{"formula": "polar orthorhombic (Pca21) HfO2", "case": "(111) film at -1% biaxial strain", "xc": "r²SCAN+rVV10", "volume per cation site [Å³]": 32.71, "avg. polar displacement of anions vs. ideal fluorite lattice sites [Å]": 0.294, "in-plane film stress, averaged over the two in-plane directions (tensile > 0) [GPa]": -4.3}
{"formula": "wurtzite-type BeO with magnesium substituted on 16.7% of the cation sites", "case": "stress-free, one quasi-random Be40Mg8O48 cell", "xc": "r²SCAN+rVV10", "volume per cation site [Å³]": 15.06, "axial ratio c/a": 1.599, "mean internal coordinate u": 0.3818}